Relaxed structures from a DFT study of interstitial Ga at the 90° Shockley partial in Si (Fd-3m)

They can include metastable forms and reference structures, such as a clean host or a free molecule. Learned potentials proposed many of the starting structures, and made any amorphous part.

The defect in the dipole's cell (GaSi576, charge -1), relaxed in r2SCAN:
577
Lattice="18.8433 -18.9121 -0.0004 21.0148 18.9121 -0.0003 0 0 15.3992" pbc="T T T"
Si 16.59 -15.345 0.049
Si 16.477 -12.988 0.022
Si 23.093 -13.001 0.038
Si 18.685 -12.212 0.024
Si 25.265 -12.163 0.034
Si 11.967 -9.799 0.015
Si 7.474 -6.658 0.037
Si 9.702 -5.785 0.036
Si 31.757 -2.803 0.021
Si 35.402 2.774 0.04
Si 30.86 3.517 0.012
Si 30.811 5.895 0.019
Si 33.018 6.736 0.02
Si 26.275 9.023 0.006
Si 28.504 9.858 0.02
Si 15.157 12.184 0.006
Si 21.754 12.197 0.021
Si 17.339 12.999 0.009
Si 23.969 12.985 0.034
Si 17.244 15.35 0.042
Si 21.02 -16.16 0.079
Si 9.688 -3.372 0.059
Si 5.064 -2.757 0.09
Si 38.012 -0.393 0.109
Si 35.789 0.422 0.107
Si 8.656 2.895 0.122
Si 4.352 3.559 0.088
Si 23.869 15.346 0.067
Si 19.425 16.153 0.055
Si 31.556 -0.454 0.155
Si 4.743 -0.401 0.241
Si 2.489 0.393 0.159
Si 9.091 0.617 0.526
Si 27.144 0.73 0.596
Si 11.355 0.63 1.428
Si 28.55 -0.6 1.725
Si 15.73 -0.391 1.698
Si 19.861 -3.564 1.85
Si 13.14 -3.466 1.823
Si 28.511 -2.908 1.798
Si 15.435 -2.736 1.826
Si 17.989 0.392 1.774
Si 18.297 2.74 1.826
Si 11.782 2.91 1.784
Si 20.542 3.531 1.849
Si 13.995 3.605 1.806
Si 14.057 5.945 1.841
Si 13.139 -12.972 1.949
Si 15.356 -12.189 1.945
Si 21.933 -9.874 1.92
Si 15.307 -9.823 1.917
Si 28.521 -9.796 1.866
Si 17.532 -9.056 1.912
Si 24.127 -9.075 1.914
Si 10.835 -8.999 1.943
Si 17.544 -6.696 1.878
Si 24.118 -6.743 1.885
Si 30.708 -6.736 1.853
Si 10.831 -6.605 1.949
Si 26.322 -5.992 1.868
Si 19.77 -5.922 1.878
Si 32.891 -5.93 1.92
Si 13.086 -5.842 1.873
Si 26.332 -3.676 1.872
Si 22.086 -2.776 1.857
Si 22.401 -0.43 1.903
Si 25.098 2.647 1.878
Si 27.402 3.453 1.866
Si 20.651 5.893 1.876
Si 27.417 5.856 1.933
Si 16.265 6.71 1.866
Si 22.891 6.672 1.893
Si 29.654 6.675 1.939
Si 9.694 6.8 1.859
Si 22.911 9.039 1.915
Si 16.279 9.056 1.894
Si 29.634 9.06 1.942
Si 11.893 9.849 1.86
Si 25.142 9.829 1.924
Si 18.48 9.851 1.906
Si 18.437 12.206 1.934
Si 20.638 12.993 1.948
Si 17.709 -16.149 1.989
Si 19.904 -15.362 1.997
Si 19.792 -13.009 1.958
Si 21.987 -12.221 1.958
Si 6.318 -5.893 1.968
Si 32.814 -3.586 1.952
Si 6.243 -3.521 2.004
Si 34.975 -2.753 1.962
Si 8.461 -2.652 2.019
Si 34.725 -0.388 2.025
Si 24.689 0.293 1.978
Si 5.449 2.761 2.024
Si 32.049 2.756 1.951
Si 34.256 3.573 1.963
Si 7.576 3.657 2.034
Si 7.517 5.988 1.965
Si 25.109 12.202 1.952
Si 20.533 15.351 1.981
Si 22.732 16.141 1.998
Si 1.423 -0.409 2.08
Si 32.509 0.416 2.081
Si 39.034 0.403 2.058
Si 5.811 0.414 2.191
Si 8.088 -0.315 2.383
Si 12.371 -0.303 3.421
Si 14.661 0.41 3.6
Si 29.562 -3.668 3.743
Si 12.017 -2.644 3.74
Si 19.023 -0.408 3.721
Si 29.281 0.407 3.664
Si 15.004 2.753 3.722
Si 10.782 3.76 3.733
Si 18.627 -9.862 3.845
Si 25.223 -9.839 3.844
Si 20.836 -9.085 3.842
Si 27.423 -9.064 3.799
Si 14.19 -9.025 3.84
Si 14.197 -6.652 3.805
Si 20.837 -6.736 3.811
Si 27.406 -6.747 3.794
Si 23.042 -5.96 3.812
Si 29.608 -5.992 3.773
Si 16.444 -5.899 3.8
Si 23.084 -3.621 3.791
Si 16.529 -3.538 3.761
Si 25.288 -2.902 3.812
Si 18.782 -2.761 3.771
Si 21.256 0.394 3.756
Si 21.629 2.737 3.77
Si 28.654 2.708 3.77
Si 17.229 3.537 3.752
Si 23.913 3.507 3.759
Si 17.334 5.895 3.784
Si 24.004 5.879 3.812
Si 10.788 6.064 3.772
Si 19.553 6.688 3.8
Si 26.251 6.674 3.819
Si 13.002 6.757 3.768
Si 19.577 9.048 3.826
Si 12.995 9.081 3.779
Si 21.796 9.833 3.841
Si 15.191 9.86 3.814
Si 15.146 12.202 3.839
Si 21.019 -16.163 3.93
Si 16.576 -15.353 3.91
Si 16.468 -12.993 3.879
Si 23.091 -13.006 3.889
Si 18.679 -12.218 3.879
Si 25.263 -12.171 3.886
Si 11.959 -9.806 3.868
Si 7.476 -6.657 3.89
Si 9.704 -5.785 3.887
Si 9.691 -3.371 3.909
Si 5.067 -2.757 3.94
Si 31.692 -2.78 3.858
Si 35.382 2.769 3.91
Si 30.878 3.531 3.875
Si 4.352 3.556 3.939
Si 30.802 5.9 3.872
Si 33.016 6.726 3.877
Si 26.265 9.051 3.851
Si 28.503 9.859 3.87
Si 21.756 12.196 3.868
Si 17.33 13.009 3.857
Si 23.971 12.984 3.881
Si 23.872 15.345 3.916
Si 17.227 15.363 3.888
Si 19.412 16.156 3.908
Si 25.698 -0.615 3.98
Si 31.444 -0.42 3.987
Si 37.945 -0.397 3.981
Si 2.495 0.392 4.012
Si 35.685 0.406 4
Si 8.657 2.896 3.971
Si 4.748 -0.401 4.091
Si 9.097 0.618 4.373
Si 27.864 -0.608 5.155
Si 11.36 0.631 5.275
Si 28.452 -2.859 5.613
Si 15.718 -0.393 5.56
Si 17.971 0.394 5.641
Si 11.785 2.911 5.632
Si 28.522 -9.807 5.719
Si 24.107 -6.756 5.742
Si 30.712 -6.764 5.687
Si 17.537 -6.702 5.732
Si 26.313 -6.033 5.733
Si 13.077 -5.853 5.726
Si 19.763 -5.922 5.733
Si 26.319 -3.727 5.722
Si 19.846 -3.564 5.708
Si 13.134 -3.473 5.676
Si 22.069 -2.77 5.716
Si 15.429 -2.741 5.68
Si 22.271 -0.414 5.689
Si 24.49 0.361 5.715
Si 18.292 2.741 5.678
Si 24.986 2.694 5.687
Si 27.323 3.432 5.653
Si 20.537 3.535 5.693
Si 13.998 3.604 5.653
Si 27.362 5.829 5.719
Si 14.059 5.944 5.687
Si 20.646 5.896 5.723
Si 16.267 6.709 5.708
Si 22.886 6.676 5.734
Si 9.696 6.791 5.712
Si 16.28 9.056 5.731
Si 11.897 9.828 5.704
Si 17.71 -16.153 5.841
Si 19.904 -15.365 5.848
Si 13.115 -13.001 5.81
Si 19.79 -13.012 5.81
Si 15.337 -12.207 5.802
Si 21.985 -12.225 5.81
Si 21.929 -9.879 5.772
Si 15.297 -9.838 5.771
Si 17.523 -9.063 5.766
Si 24.121 -9.086 5.768
Si 10.818 -9.021 5.796
Si 10.822 -6.619 5.802
Si 6.317 -5.892 5.819
Si 32.882 -5.93 5.756
Si 32.796 -3.582 5.776
Si 34.956 -2.752 5.814
Si 31.994 2.708 5.837
Si 34.217 3.54 5.834
Si 7.518 5.984 5.817
Si 29.616 6.633 5.79
Si 22.908 9.042 5.763
Si 29.614 9.035 5.798
Si 18.481 9.849 5.751
Si 25.136 9.839 5.776
Si 18.436 12.205 5.776
Si 25.107 12.208 5.805
Si 20.639 12.99 5.795
Si 20.533 15.347 5.825
Si 22.732 16.138 5.845
Si 6.244 -3.521 5.853
Si 8.463 -2.652 5.869
Si 1.42 -0.413 5.922
Si 34.567 -0.405 5.929
Si 39.028 0.399 5.897
Si 5.452 2.759 5.874
Si 7.579 3.654 5.885
Si 32.257 0.344 6.037
Si 5.82 0.413 6.038
Si 8.096 -0.314 6.231
Si 12.362 -0.303 7.274
Si 27.721 0.331 7.326
Si 29.573 -3.688 7.536
Si 14.648 0.413 7.456
Si 27.413 -6.764 7.649
Si 29.607 -6.009 7.588
Si 23.138 -3.567 7.642
Si 16.52 -3.545 7.615
Si 18.773 -2.762 7.629
Si 25.348 -2.784 7.626
Si 12.012 -2.645 7.591
Si 19.025 -0.407 7.585
Si 25.513 -0.42 7.642
Si 21.265 0.397 7.625
Si 28.356 2.636 7.61
Si 21.615 2.743 7.623
Si 15.002 2.756 7.574
Si 17.228 3.541 7.605
Si 23.893 3.515 7.624
Si 10.786 3.755 7.584
Si 17.332 5.899 7.634
Si 10.791 6.059 7.624
Si 13.006 6.75 7.618
Si 12.999 9.072 7.627
Si 16.47 -12.995 7.729
Si 23.093 -13.006 7.739
Si 18.681 -12.213 7.729
Si 25.264 -12.173 7.737
Si 11.927 -9.854 7.719
Si 18.634 -9.855 7.696
Si 25.225 -9.843 7.695
Si 14.165 -9.054 7.691
Si 20.845 -9.069 7.693
Si 27.426 -9.077 7.655
Si 7.471 -6.661 7.74
Si 14.183 -6.673 7.656
Si 20.854 -6.714 7.663
Si 16.433 -5.909 7.652
Si 23.063 -5.92 7.662
Si 9.699 -5.79 7.738
Si 31.725 -2.862 7.735
Si 30.72 3.363 7.731
Si 30.717 5.785 7.727
Si 23.988 5.882 7.66
Si 26.245 6.65 7.655
Si 19.553 6.688 7.651
Si 32.952 6.658 7.729
Si 19.576 9.048 7.674
Si 26.263 9.036 7.691
Si 15.196 9.85 7.654
Si 21.796 9.83 7.692
Si 28.496 9.853 7.721
Si 15.152 12.188 7.67
Si 21.756 12.192 7.717
Si 17.334 13 7.701
Si 23.97 12.983 7.733
Si 17.23 15.353 7.728
Si 19.413 16.15 7.75
Si 21.025 -16.164 7.777
Si 16.577 -15.354 7.759
Si 9.688 -3.375 7.76
Si 5.067 -2.759 7.788
Si 37.943 -0.403 7.811
Si 2.504 0.392 7.848
Si 35.678 0.396 7.826
Si 35.382 2.76 7.76
Si 8.659 2.894 7.822
Si 4.355 3.555 7.788
Si 23.872 15.343 7.765
Si 4.754 -0.402 7.934
Si 31.25 -0.579 8.052
Si 9.096 0.616 8.227
Si 28.982 -0.612 9.025
Si 11.359 0.631 9.132
Si 15.711 -0.393 9.41
Si 30.715 -6.761 9.523
Si 26.405 -3.604 9.536
Si 13.129 -3.475 9.526
Si 28.615 -2.888 9.48
Si 15.423 -2.741 9.532
Si 17.962 0.396 9.495
Si 18.291 2.743 9.532
Si 11.787 2.91 9.486
Si 13.999 3.606 9.509
Si 14.06 5.947 9.543
Si 11.898 9.829 9.546
Si 15.329 -12.212 9.646
Si 21.948 -9.857 9.62
Si 15.293 -9.843 9.618
Si 28.526 -9.814 9.572
Si 17.522 -9.063 9.614
Si 24.142 -9.052 9.614
Si 10.813 -9.028 9.645
Si 17.541 -6.701 9.581
Si 24.15 -6.711 9.584
Si 32.907 -5.985 9.606
Si 13.072 -5.856 9.575
Si 19.769 -5.915 9.583
Si 26.355 -5.941 9.562
Si 32.846 -3.66 9.629
Si 19.86 -3.557 9.557
Si 22.089 -2.757 9.564
Si 22.324 -0.404 9.554
Si 24.561 0.395 9.586
Si 24.965 2.732 9.571
Si 20.538 3.537 9.557
Si 27.269 3.482 9.552
Si 20.645 5.896 9.579
Si 27.342 5.857 9.592
Si 29.602 6.624 9.645
Si 16.268 6.711 9.562
Si 22.887 6.669 9.598
Si 9.698 6.786 9.563
Si 22.908 9.036 9.617
Si 29.61 9.028 9.646
Si 16.279 9.058 9.583
Si 18.483 9.844 9.603
Si 25.141 9.82 9.628
Si 18.438 12.199 9.624
Si 20.64 12.984 9.644
Si 17.723 -16.148 9.682
Si 19.915 -15.357 9.693
Si 13.103 -13.016 9.653
Si 19.802 -13.002 9.657
Si 21.996 -12.209 9.657
Si 10.818 -6.624 9.65
Si 6.315 -5.895 9.669
Si 6.241 -3.523 9.703
Si 34.98 -2.767 9.66
Si 8.46 -2.654 9.719
Si 39.054 0.403 9.715
Si 31.973 2.66 9.673
Si 5.452 2.758 9.723
Si 34.197 3.525 9.669
Si 7.578 3.653 9.734
Si 7.518 5.982 9.667
Si 25.108 12.195 9.654
Si 20.534 15.342 9.671
Si 22.732 16.136 9.692
Si 1.436 -0.413 9.755
Si 34.633 -0.414 9.772
Si 32.349 0.31 9.891
Si 5.816 0.412 9.887
Si 8.091 -0.317 10.081
Si 12.368 -0.303 11.129
Si 28.053 0.325 11.089
Si 14.658 0.412 11.315
Si 29.647 -3.737 11.42
Si 12.012 -2.645 11.442
Si 19.028 -0.407 11.429
Si 25.758 -0.422 11.406
Si 28.422 2.653 11.447
Si 15.005 2.756 11.428
Si 10.783 3.756 11.436
Si 18.642 -9.846 11.541
Si 25.229 -9.836 11.541
Si 20.855 -9.058 11.539
Si 27.424 -9.058 11.495
Si 14.169 -9.048 11.538
Si 14.186 -6.669 11.504
Si 20.872 -6.702 11.508
Si 27.42 -6.74 11.483
Si 29.634 -6.041 11.452
Si 16.435 -5.906 11.499
Si 23.085 -5.902 11.504
Si 16.523 -3.544 11.462
Si 23.176 -3.548 11.48
Si 18.777 -2.761 11.474
Si 25.398 -2.759 11.456
Si 21.267 0.395 11.468
Si 21.619 2.741 11.489
Si 17.233 3.541 11.462
Si 23.897 3.511 11.522
Si 17.334 5.9 11.489
Si 23.992 5.879 11.532
Si 10.79 6.06 11.477
Si 26.248 6.649 11.54
Si 19.557 6.685 11.51
Si 13.001 6.762 11.47
Si 19.577 9.045 11.529
Si 12.994 9.087 11.482
Si 15.197 9.845 11.515
Si 21.798 9.824 11.549
Si 15.158 12.178 11.541
Si 21.025 -16.161 11.625
Si 16.588 -15.346 11.596
Si 16.478 -12.987 11.571
Si 23.095 -13.002 11.587
Si 18.689 -12.205 11.573
Si 25.266 -12.168 11.585
Si 11.933 -9.846 11.567
Si 7.472 -6.661 11.588
Si 9.7 -5.788 11.586
Si 9.687 -3.373 11.609
Si 31.807 -2.927 11.579
Si 5.064 -2.759 11.638
Si 38.009 -0.398 11.637
Si 35.782 0.412 11.631
Si 35.397 2.766 11.591
Si 30.756 3.386 11.575
Si 4.355 3.558 11.636
Si 30.737 5.799 11.574
Si 32.965 6.669 11.574
Si 26.265 9.034 11.557
Si 28.498 9.854 11.572
Si 21.756 12.188 11.57
Si 17.34 12.992 11.552
Si 23.971 12.977 11.583
Si 17.241 15.342 11.58
Si 23.87 15.34 11.614
Si 19.422 16.148 11.597
Si 2.498 0.393 11.696
Si 8.657 2.894 11.672
Si 4.748 -0.402 11.784
Si 31.438 -0.639 11.874
Si 9.09 0.616 12.076
Si 29.238 -0.618 12.822
Si 11.353 0.63 12.98
Si 28.639 -2.847 13.307
Si 15.735 -0.393 13.267
Si 11.783 2.909 13.335
Si 28.523 -9.798 13.418
Si 30.72 -6.751 13.406
Si 17.547 -6.695 13.425
Si 24.156 -6.704 13.431
Si 19.774 -5.915 13.425
Si 26.366 -5.928 13.404
Si 13.079 -5.849 13.424
Si 19.87 -3.557 13.396
Si 26.429 -3.59 13.372
Si 13.135 -3.47 13.374
Si 22.1 -2.763 13.399
Si 15.431 -2.738 13.38
Si 22.384 -0.414 13.357
Si 17.998 0.392 13.357
Si 24.644 0.351 13.352
Si 18.3 2.741 13.389
Si 25.026 2.691 13.443
Si 27.334 3.43 13.419
Si 20.548 3.528 13.422
Si 13.995 3.609 13.356
Si 20.652 5.89 13.438
Si 14.056 5.951 13.392
Si 16.265 6.712 13.415
Si 9.695 6.798 13.411
Si 16.279 9.057 13.442
Si 11.898 9.839 13.413
Si 17.721 -16.145 13.529
Si 19.914 -15.355 13.541
Si 13.128 -12.992 13.497
Si 19.801 -13 13.504
Si 15.347 -12.198 13.49
Si 21.997 -12.207 13.504
Si 21.95 -9.855 13.467
Si 15.304 -9.83 13.465
Si 17.53 -9.056 13.46
Si 10.822 -9.016 13.493
Si 24.145 -9.046 13.46
Si 10.824 -6.616 13.498
Si 32.913 -5.973 13.478
Si 6.315 -5.893 13.518
Si 32.856 -3.646 13.523
Si 35.001 -2.769 13.512
Si 32.026 2.686 13.502
Si 34.231 3.55 13.505
Si 27.38 5.819 13.456
Si 7.518 5.986 13.516
Si 29.626 6.639 13.494
Si 22.896 6.661 13.467
Si 22.912 9.032 13.477
Si 29.62 9.037 13.493
Si 18.481 9.847 13.455
Si 25.142 9.823 13.487
Si 18.438 12.201 13.48
Si 25.108 12.198 13.507
Si 20.64 12.988 13.495
Si 20.535 15.346 13.524
Si 22.733 16.138 13.543
Si 6.24 -3.521 13.553
Si 8.459 -2.652 13.568
Si 1.438 -0.41 13.612
Si 34.791 -0.403 13.569
Si 32.584 0.357 13.636
Si 39.058 0.406 13.576
Si 5.449 2.76 13.573
Si 7.576 3.656 13.584
Si 5.808 0.413 13.739
Si 8.086 -0.315 13.932
Si 12.364 -0.303 14.973
Ga 29.417 0.411 14.956
Si 14.651 0.413 15.153
Si 27.426 -9.045 15.343
Si 27.419 -6.722 15.335
Si 29.622 -5.975 15.318
Si 16.451 -5.892 15.346
Si 23.111 -3.62 15.327
Si 29.61 -3.65 15.283
Si 16.539 -3.533 15.308
Si 25.327 -2.917 15.316
Si 18.796 -2.756 15.319
Si 12.014 -2.644 15.29
Si 25.452 -0.615 15.309
Si 19.103 -0.409 15.281
Si 21.379 0.375 15.328
Si 21.656 2.726 15.343
Si 28.584 2.732 15.321
Si 15 2.757 15.273
Si 17.226 3.542 15.307
Si 10.781 3.759 15.284
Si 17.331 5.9 15.338
Si 10.788 6.064 15.323
Si 13.001 6.759 15.322
Si 12.995 9.084 15.339
Si 18.632 -9.858 15.39
Si 25.229 -9.829 15.39
Si 20.84 -9.081 15.387
Si 14.195 -9.017 15.386
Si 20.843 -6.734 15.355
Si 14.204 -6.645 15.352
Si 23.046 -5.954 15.352
Si 23.94 3.476 15.378
Si 24.021 5.853 15.388
Si 26.277 6.633 15.397
Si 19.552 6.69 15.357
Si 19.576 9.05 15.379
Si 15.196 9.849 15.373
Si 21.794 9.834 15.396
